Formula	Case	Theory	Electron work function [eV]
Ru(0001) (clean surface)	inhibitor layer of (tert-butyl)(dimethylamino)dimethylsilane (bound by SiMe2(tBu)(NMe2) → SiC8H20N* + ½ H2), 0.6 molecules per nm² in a 1.57 nm² surface cell	r2SCAN+rVV10	4.05